DFT results

α-cristobalite SiO2(101) at a surface fluorine density of 4.9 nm⁻², reaction Si* + F* + Hacnac(g) → Si(acnac)* + HF(g) (acnac = 4-iminopent-2-en-2-olate) at a top Si atom (originally bonded to 3 O and 1 F), 1.63 nm² supercell by ωB97M-V//r²SCAN+rVV10 (remark: not checked against measurements) => reaction energy of the ligand's uptake 0.20 eV